Simulation summary

| compound | space group | system | functional | remark | result |
|---|---|---|---|---|---|
| monoclinic Hf2VS4Te2 | C2/m | sheet, 1 ML | HISS | - | calculated band gap 0.00 eV |
| monoclinic HfSSe | C2/m | sheet, 5-layer | vdW-DF-cx | - | ionization potential 5.90 eV |
| Hf4SSe4Te3 | P1 | - | r2SCAN+rVV10+SOC | - | density of states within about 0.4 eV of the Fermi level 0.187 states/eV per atom |
| trigonal IrRhNiAl3 intermetallic | P3m1 | - | HSE06 hybrid DFT | - | density of states within about 0.4 eV of the Fermi level 0.390 states/eV per atom |
| monoclinic Sr2Pd2Zn3 intermetallic | C2/m | neutral boron at an interstitial site (B_i), 28 atoms/cell | DFT (PBEsol) | - | density of states within about 0.4 eV of the Fermi level 0.438 states/eV per atom |
| orthorhombic thallium(I) bromide | - | sheet, 4-layer | r2SCAN+rVV10 | - | electron affinity 2.77 eV |
| hexagonal zirconium nickel silicide (ZrNi6Si4) | P-6m2 | aluminum atom occupying a silicon lattice site (Al_Si) (6-fold site), substitution level 1/12 | DFT (PBEsol) | - | substitution energy 0.53 eV |
| PaP2 | P4/nmm | neutral P vacancy (5-fold site), 24-atom cell, P-rich | HSE06 hybrid DFT | doubtful: it includes the strain energy of another functional's geometry | formation energy 3.49 eV |
| alpha-MoB2 | P6/mmm | Cu substituting for Mo, 25% Cu | r2SCAN meta-GGA | - | lattice constant a 3.035 Å; lattice constant c 3.248 Å; mean distance from the doped site to its 12 nearest neighbours 2.381 Å; change in volume per atom -1.054 % |
| trigonal Ru2Co intermetallic | P-3m1 | (0001) facet, 12.6 Å thick | MS-B86bl | - | calculated band gap 0.00 eV |
| SrCa2Cu3O6 | C2/m | - | GAM | - | formation energy -1.41 eV per atom |
| trigonal Al3PSb2 | P3m1 | silicon atom occupying a phosphorus lattice site (Si_P) (site 2 of 2), substitution level 1/8 | DFT (PBEsol) | - | calculated widest gap near the Fermi level 0.352 eV; calculated gap between filled and empty levels 0.000 eV |
| tetragonal Nb14VSn intermetallic | P4/mmm | tantalum atom occupying a niobium lattice site (Ta_Nb) (site 3 of 5), substitution level 1/28 | SCAN+rVV10 | doubtful: it includes the strain energy of another functional's geometry | substitution energy 0.05 eV |
| tetragonal La2RhBi4 intermetallic | P-4m2 | neutral missing bismuth atom (v_Bi) (site 1 of 3), 28 atoms/cell | r2SCAN meta-GGA | - | density of states within about 0.4 eV of the Fermi level 0.631 states/eV per atom |
| monoclinic calcium platinum germanide (Ca2PtGe2) | C2/m | neutral missing platinum atom (v_Pt), 30 atoms/cell | optB88-vdW | - | density of states within about 0.4 eV of the Fermi level 0.442 states/eV per atom |
| orthorhombic DyTi2InGa3 intermetallic | Fmm2 | - | PET-OMat-S (machine-learned potential) | - | volume 18.9 Å³ per atom |